Calculated properties

At the rev-vdW-DF2 level, the reaction of adsorbed Ti(C2H5)F3 with adsorbed H to give adsorbed TiF3 and adsorbed C2H6 on Al-terminated γ-TiAl(110) (remark: a much lower path may exist) shows a d(Ti–C) at the transition state for the bond being cleaved of 2.26 angstrom, a C-H separation at the saddle point for the nascent bond of 1.58 angstrom, a ν_imag of the transition state (magnitude, slab frozen) of 739 cm-1, a transition-state net Bader charge of the adsorbate of -1.79 e and a zero-point vibrational energy correction to the forward reaction barrier of -0.04 eV. At the rev-vdW-DF2 level, SiF4 adsorbed on W(110) (remark: this method missed its lab check) shows an energy of adsorption (negative = exothermic) of -0.22 eV and a formation energy referenced to gas-phase HF, SiH4 and H2 of -5.37 eV. According to harmonic transition-state theory on r²SCAN+rVV10//rev-vdW-DF2, TaI4* → TaI3* + I* on the Al-terminated Al3Ta(110) surface (remark: the same calculation in rev-vdW-DF2 missed its lab check on barriers) has a log10 of the forward rate constant in s⁻¹ at 200 °C of 11.2, a log10 of the forward rate constant in s⁻¹ at 300 °C of 11.4, a log10 of the forward rate constant in s⁻¹ at 400 °C of 11.6 and a log10 of the reverse rate coefficient in s⁻¹ per surface site at 300 °C, for unit coverages of the reacting species of 7.5. According to hybrid DFT (HSE06), interstitial H near the interface of pseudomorphic Si0.75Ge0.25 on Si(001) (bonded to 2 Si (charge +1) or 1 Si (charge -1), 4.1 Å into Si from interface 1) (remark: one site in one model; a metastable level; this method missed its lab check) has a trap energy ET − EV for the 0/-1 transition, with respect to the Si0.75Ge0.25 valence band of 0.39 eV, a (0/-1) charge transition level below the CBM of Si0.75Ge0.25 of 0.52 eV, an E(0/-1) − EV, with EV of Si of 0.65 eV and a separation of the Si conduction-band bottom from the 0/-1 charge-state transition level, E_CBM − ε of 0.48 eV. At the r²SCAN+rVV10 level, a short-circuited Au(001)/BaTiO3(001)/Au(001) capacitor with a tetragonal P4mm film (16 cation planes thick, ending in TiO2 below and BaO above, fcc Au strained to fit the film, abrupt single-domain model, polarized toward the top interface, reached by spontaneous reversal from the opposite polarity, at the interface that the polarization points toward) (remark: not checked against measurements) shows an interplanar distance from the film's interfacial cation layer to the nearest electrode plane of 3.21 angstrom, an out-of-plane buckling of the electrode's atomic layer adjacent to the film of 0.12 angstrom, a Bader charge summed over the near half of the electrode, per interface area of -1.74 e/nm², an average Bader charge of the film's outermost O atoms of -1.24 e and a largest outward offset of the film's O from its terminal cation layer of -0.17 angstrom. According to DD-PBE0 on HSE06 geometries, a substitutional chlorine dopant in diamond (carbon) (charge -2, spin 1/2, about Cs symmetry, nucleus: C with 4 C at 1.48 to 1.56 Å, 1.48 Å from the atom with the most spin, mean of 2 alike) has a ¹³C Fermi contact term a of -20.5 MHz, a ¹³C anisotropic hyperfine parameter b (A∥ = a + 2b) of 0.84 MHz and an integrated spin magnetization in the atom's Voronoi volume of 0.000 electrons. According to transition-state theory on rev-vdW-DF2//r²SCAN+rVV10, the reaction N-H* + WF6 → N-WF5* + HF on a-Si3N4 with 4.3 NH2/nm² and 4.3 NH/nm² (1.16 nm² supercell, gas pressure 10 Pa) (remark: this method missed its lab check on sticking probabilities; its edge-sharing tetrahedra may be unusually reactive; one patch of a glass that a learned potential made; the adsorbed molecule has a nearly broken bond; the saddle may be that of another motion; the slab has a lower form) has a log10 of the net rate per site in s⁻¹ at 150 °C, ignoring competing reactions of 3.8, a log10 of the net rate per site in s⁻¹ at 250 °C, ignoring competing reactions of 3.4, a log10 of the net rate per site in s⁻¹ at 350 °C, ignoring competing reactions of 3.0 and a log10 of the net rate per site in s⁻¹ at 450 °C, ignoring competing reactions of 2.8. According to LAK on r²SCAN geometries, an O atom (bonded to 2 Ga; 2.50 Å from the defect) at interstitial H (charge -1; as H on metal; nearest metals In at 1.8 Å, In at 2.8 Å, Zn at 3.1 Å, Ga at 3.1 Å and Zn at 3.3 Å) in InGaZnO4 (amorphous, quench rate = 270 K/ps) (remark: such values missed their lab check; a learned potential made the glass; usually not the lowest form at this charge; the sign means little, as η is near 1) has a ¹⁷O quadrupolar coupling constant C_Q of -4.85 MHz.